Crystal & Space group & Functional & Remark & Result \\
\hline
LaAuAl6 & P4/mmm, no. 123 & r2SCAN meta-GGA & - & imaginary part of the interband dielectric function at 0.5 eV 84; imaginary part of the interband dielectric function at 0.75 eV 48; imaginary part of the interband dielectric function at 1 eV 34; imaginary part of the interband dielectric function at 1.25 eV 32; imaginary part of the interband dielectric function at 1.5 eV 27; imaginary part of the interband dielectric function at 2 eV 23 \\
Sr2CaSbN & P4/mmm & r²SCAN+rVV10 & - & average Bader volume per Sr atom 19.6 Å³; average Bader volume per Ca atom 15.3 Å³; average Bader volume per Sb atom 54.6 Å³; average Bader volume per N atom 20.6 Å³ \\
Zr4GeC2Bi & P-6m2, no. 187 & r2SCAN meta-GGA & - & bare conduction-electron plasma energy E_p 5.05 eV; smallest principal Drude plasma energy ħω_p 2.69 eV; energy of the lowest plasmon mode 18.28 eV; solar absorptivity of the opaque material 42 %; daylight transmittance of a 10 nm film 27 %; hyperbolic window width 0.00 eV \\
SrEuTe2 & R-3m, no. 166 & r²SCAN+rVV10 & - & mean atomic volume 35.9 Å3/atom \\
Ba3Al2Sb4 & Pnma & r²SCAN+rVV10 & - & hydrostatic pressure coefficient of the energy gap -28.4 meV/GPa; calculated derivative of the band gap with respect to ln V 0.92 eV; calculated dE_g^dir/d ln V 1.10 eV; bulk modulus under hydrostatic loading 32.5 GPa \\
LaNiRuAs2 & P4/nmm & r2SCAN meta-GGA & - & mean atomic volume 17.6 Å3/atom \\
TlBiCuCl6 & C2, no. 5 & r²SCAN+rVV10 & - & electron effective mass m* 37.00 m_e \\
RbH2PO2 & Pnma & r2SCAN meta-GGA & - & average Bader volume per Rb atom 26.7 Å³; average Bader volume per H atom 11.6 Å³; average Bader volume per P atom 5.0 Å³; average Bader volume per O atom 20.3 Å³ \\
Ag5HgCl12 & P-1, no. 2 & r²SCAN+rVV10 & - & Ag 4d electron count per atom (filled states) 9.5; normalized first moment of the occupied Ag 4d projected density of states about the VBM -3.28 eV; Hg 5d electron count per atom (filled states) 10; normalized first moment of the occupied Hg 5d projected density of states about the VBM -5.68 eV; Cl 3p electron count per atom (filled states) 5.4; normalized first moment of the occupied Cl 3p projected density of states about the VBM -2.46 eV \\
C16H12N2 & P21/c & r²SCAN+rVV10 & - & calculated min. direct gap 2.42 eV \\
SrPdF5 & C2/c, no. 15 & r2SCAN meta-GGA & - & ρ_calc 4.05 g/cm3 \\
GeO2 (germanium dioxide) & P6322, no. 182 & r2SCAN meta-GGA & - & electron DOS effective mass 0.46 m_e; conduction band effective density of states N_c at room temperature 7.9e+18 cm^-3; energy separation between the two lowest conduction bands 1.60 eV; hole mass 3.6 m_e; hole density-of-states effective mass 5.5 m_e; effective density of states in the valence band at room temperature 3.2e+20 cm^-3 \\
Rb2GeO2S & P-1, no. 2 & HSE06 hybrid DFT & - & calculated energy gap 4.18 eV \\
NiCuIn3 & Imma, no. 74 & r2SCAN meta-GGA & - & real part of the dielectric function at 633 nm -8.6; imaginary relative permittivity (2nk) at 633 nm 21 \\
Na3Bi2MnSe6 & P-1 & r²SCAN+rVV10 & - & magnetic moment on the manganese atom 3.93 μB \\
V4AlC2P & P-6m2, no. 187 & r2SCAN meta-GGA & metallic, and in good metals electrons carry most of the heat & electronic thermal conductivity κ_e at room temperature estimated using the Wiedemann-Franz law 37 W/m-K; bulk-to-shear modulus ratio 1.36; longitudinal sound velocity v_L 8.78 km/s; transverse elastic wave velocity v_t 5.35 km/s; v_m 5.91 km/s; Θ_D 781 K; theoretical minimum κ_L 2.1 W/m-K \\
CrFe3As4 & Pm, no. 6 & r2SCAN meta-GGA & - & As 4p electron count per atom (filled states) 3.7; E_F-referenced center of mass of the occupied As 4p partial DOS -4.15 eV \\
NpB12H12 & P1, no. 1 & HSE06 hybrid DFT & - & calculated min. direct gap 1.69 eV \\
Sr2ScRhO6 & Fm-3m, no. 225 & r2SCAN meta-GGA & - & bulk modulus K 165 GPa \\
BaCa14La & P4/mmm & r2SCAN meta-GGA & - & net magnetization 0.00 μB/atom \\
La3GaO & P4/mmm, no. 123 & r2SCAN meta-GGA & - & Ga-site V_zz -0.90 ×10²¹ V/m²; EFG asymmetry parameter η at the Ga site 0.00; unsigned quadrupole coupling constant (QCC) of Ga 3.73 MHz; highest ν_NQR(Ga) 1.86 MHz; O-site V_zz -2.11 ×10²¹ V/m²; EFG asymmetry parameter η at the O site 0.00 \\
NaOsH2Cl8 & C2/m, no. 12 & r²SCAN+rVV10 & - & Na-site V_zz -0.39 ×10²¹ V/m²; EFG asymmetry parameter η at the Na site 0.34; unsigned quadrupole coupling constant (QCC) of Na 0.989 MHz; highest ν_NQR(Na) 0.504 MHz; H-site V_zz 2.17 ×10²¹ V/m²; EFG asymmetry parameter η at the H site 0.03 \\
C5H9NO2PbS & P21 & r²SCAN+rVV10 & - & S-site V_zz 17.4 ×10²¹ V/m²; EFG asymmetry parameter η at the S site 0.20; unsigned quadrupole coupling constant (QCC) of S 29.2 MHz; highest ν_NQR(S) 14.7 MHz \\
Rb3Sc2CrS6 & C2/m, no. 12 & r2SCAN meta-GGA & - & hole effective mass along the a axis 0.99 m_e; m_h* (∥ b) 1.1 m_e; hole effective mass perpendicular to the ab plane 7.6 m_e \\
RhPtGe2 & Pmn21, no. 31 & r2SCAN meta-GGA & - & R at λ = 450 nm 52 %; R at λ = 550 nm 51 %; R at λ = 633 nm 50 %; R at λ = 650 nm 50 % \\
Ca3Cu4 & Cmcm, no. 63 & r2SCAN meta-GGA & - & DOS at the Fermi level 0.54 per eV per atom \\
NiNbO4 & I41md, no. 109 & HSE06 hybrid DFT & - & highest Ni on-site moment magnitude within atom-centered spheres 1.04 μB \\
Zr2FeCu & P4/mmm, no. 123 & r2SCAN meta-GGA & - & net magnetization 0.00 μB/atom \\
Fr2OsBr6 & Fm-3m, no. 225 & r²SCAN+rVV10 & - & E(VB) − E(VB−1) in the spin channel of the valence-band maximum 0.00 eV \\
NbNi4P2 & P42/mnm & r2SCAN meta-GGA & - & minimum nickel–phosphorus bond distance d_min 2.19 Å; minimum niobium–phosphorus bond distance d_min 2.68 Å \\
CsAsH & C2/m, no. 12 & HSE06 hybrid DFT & - & calculated energy gap 1.30 eV \\
Y2Ru3Pd & R-3m, no. 166 & r2SCAN meta-GGA & - & Y 4d partial density of states at the Fermi level per eV per Y atom 0.21; Ru 4d partial density of states at the Fermi level per eV per Ru atom 0.71; Pd 4d partial density of states at the Fermi level per eV per Pd atom 0.071 \\